Simulation summary

Compound, Symmetry, Case, Theory, Result
K2MnI5, I4mm, -, HSE06, unit-cell edge length a 8.542 Å; lattice constant c 9.756 Å; ρ 3.581 g/cm^3; nearest-neighbor distance averaged over all atoms 3.002 Å; shortest nearest-neighbor distance 2.710 Å
Ru4Ir, P-6m2, -, r2SCAN, unit-cell edge length a 2.715 Å; lattice constant c 21.46 Å
TaMoS2Se2, -, "P_S (next to 2 Mo and 1 Ta) in a sheet, 1 in 12", r2SCAN, unit-cell edge length a 3.365 Å; lattice constant b 5.837 Å; thickness excluding van der Waals radii 3.242 Å; ΔA_atom/A_atom 1.396 %
Mg2Au9Zn, "P4/mmm, no. 123", "Hg_Au (site 1 of 4), 1 in 18", r2SCAN, unit-cell edge length a 4.083 Å; lattice constant c 12.41 Å; average distance from the dopant site to its 12 nearest neighbors 2.906 Å; ΔV/V (per-atom volumes) 0.935 %
Y2Pd9Te, "P4/mmm, no. 123", "Pt_Pd (site 2 of 4), 1 in 36", r2SCAN, unit-cell edge length a 4.084 Å; lattice constant c 12.23 Å; average distance from the dopant site to its 12 nearest neighbors 2.893 Å; ΔV/V (per-atom volumes) 0.019 %
MnFe2Co4Pd2, "P3m1, no. 156", "Ni_Pd (site 2 of 2), 25% Ni", r2SCAN, unit-cell edge length a 2.649 Å; lattice constant c 18.25 Å; average distance from the dopant site to its 12 nearest neighbors 2.564 Å; ΔV/V (per-atom volumes) -2.082 %
Sc2Ti2BiSb, "I4mm, no. 107", -, r2SCAN, unit-cell edge length a 4.075 Å; lattice constant c 15.55 Å
Ti3Rh2NiGaAl2, "Amm2, no. 38", -, r2SCAN, unit-cell edge length a 3.026 Å; lattice constant b 12.20 Å; lattice constant c 7.101 Å
CaZnSn, Cmcm, -, PBEsol, unit-cell edge length a 4.588 Å; lattice constant b 7.900 Å; lattice constant c 7.800 Å; ρ 5.267 g/cm^3; nearest-neighbor distance averaged over all atoms 2.850 Å; average distance from Ca to its 12 nearest neighbors 3.283 Å
Sr4PSbI2, "P2/m, no. 10", "Te_Sb, 1 in 4", r2SCAN, unit-cell edge length a 8.141 Å; lattice constant b 4.663 Å; lattice constant c 8.267 Å; average distance from the dopant site to its 6 nearest neighbors 3.267 Å; ΔV/V (per-atom volumes) -1.309 %
ZrNb2P, "Cmcm, no. 63", -, r2SCAN, unit-cell edge length a 3.538 Å; lattice constant b 9.979 Å; lattice constant c 8.022 Å
InAlP2, "P-4m2, no. 115", "Pb_In, 25% Pb", r2SCAN, unit-cell edge length a 4.034 Å; lattice constant c 5.770 Å; average distance from the dopant site to its 4 nearest neighbors 2.670 Å; ΔV/V (per-atom volumes) 2.449 %